Within PBE0-D3(BJ)//ωB97X-D3(BJ), the gas-phase reaction MoOCl4 + Si(OH)2(OSiH3)2 → MoO(OSi(OH)(OSiH3)2)Cl3 + HCl (second reactant: a molecular model of a geminal silanol; surface modeled: silica) (remark: not checked against measurements; the new group bends back onto the metal, which a surface may not allow) is found to have a heat of reaction ΔH at 298 K of -31.6 kJ mol⁻¹.
Within r2SCAN, a vacant O site with SH introduced, located close to where amorphous SiO2 meets amorphous InGaZnO4 in model 2 (at a depth of 1.2 Å in amorphous InGaZnO4 from interface 1) (remark: one site in one model; the defect moves or rebonds away from this site; a nearby site is lower; a lower structure may be missing; the passivant doesn't stay bonded at the defect; includes a wider rearrangement of the stack; not checked against measurements) is found to have an energy cost of removing the bound SH as a free radical when εF lies at the valence band maximum (VBM) of amorphous InGaZnO4 of 2.78 eV, a BE vs. free SH radical (mid-gap EF in a-InGaZnO4, positive = bound) of 3.54 eV and an E_bind relative to a free SH radical (Fermi energy at the CBM of amorphous InGaZnO4, positive for exothermic binding) of 4.29 eV.
Within transition-state theory on optB88-vdW//r2SCAN+rVV10, the reaction O-H* + HfCl4 → O-HfCl3* + HCl at a full inhibitor layer of butanethiol (bound by BuSH + OH* → C4H9S* + H2O; 3.1 per nm²) on non-crystalline Ta2O5 with 4.7 surface OH groups per square nanometer (1.27 nm² periodic slab, gas held at 10 Pa) (remark: not checked against measurements; an unconfirmed saddle; one patch of a glass that a learned potential made; the slab has a lower form; with estimated vibrations) is found to have a log10(r_net / s⁻¹) per site at 150 °C, competing reactions neglected of 3.9, a log10(r_net / s⁻¹) per site at 250 °C, competing reactions neglected of 4.1 and a log10(r_net / s⁻¹) per site at 350 °C, competing reactions neglected of 4.0.
Within harmonic transition-state theory on r2SCAN+rVV10//rev-vdW-DF2, the step in which adsorbed CH2CCCHCHC and adsorbed O react to give adsorbed CHCCCHCHC and adsorbed OH on Ir(211) (remark: the same calculation in rev-vdW-DF2 missed its lab check on barriers) is found to have a log10 k_fwd (s⁻¹ per site, unit coverages) at 200 °C of -7.8, a log10 k_fwd (s⁻¹ per site, unit coverages) at 300 °C of -4.0, a log10 k_fwd (s⁻¹ per site, unit coverages) at 400 °C of -1.4 and a lg(k_rev/s⁻¹) at 300 °C, site-normalised, unit coverages of -5.3.
the reaction CH3CCH* → CH3CC* + H* on Al-terminated θ-CuAl2(001) was studied in RPBE//rev-vdW-DF2 (remark: not checked against measurements; the surface itself rearranges), where its reaction energy with each species adsorbed separately equals 0.95 eV.
Within r2SCAN (VASP), one Ga atom replacing one Si atom at the (5,3)-type triple Shockley SF on (0001) in carborundum (P63mc) (4H polytype, Zhdanov notation read towards the Si face, charge state -1) is found to have a Bader charge of Ga at the site nearest the fault plane of 1.3 e, a distance from Ga on the site closest to the fault plane to its nearest C neighbor of 1.993 angstrom, an off-site shift Δr(Ga) at the site closest to the fault of 0.00 angstrom, a Q_Bader(Ga), far from the fault of 1.3 e, a shortest Ga–C bond length far from the fault of 1.995 angstrom and a Ga off-site displacement (far from the fault plane) of 0.00 angstrom.
Within r2SCAN ΔSCF on HSE06 geometries, a Hf atom (bonded to 5 O at 2.02 to 2.17 Å and 1 H at 2.24 Å; bonded to the added H; 0.3 Å into the amorphous HfO2 from the interface) at an O vacancy with added 2 H (charge +2; 0.1 Å into the amorphous InGaZn4O7 from the interface) in a stack of non-crystalline HfO2 layer over a non-crystalline InGaZn4O7 underlayer (remark: atoms' shifts narrowly missed their lab check; one small model of the interface; includes a wider rearrangement of the stack; the frozen core made Hf's shifts 21% too large in test molecules) is found to have a defect-induced shift in the Hf 4f binding energy of the same atom of 0.34 eV.
the gas-phase dissociative electron attachment e⁻ + GaMe2(StBu) → GaMe2 + StBu⁻ was studied in r2SCAN-D4//ωB97X-D3(BJ) (remark: not checked against measurements), where its thermodynamic threshold energy at 0 K equals 1.56 eV.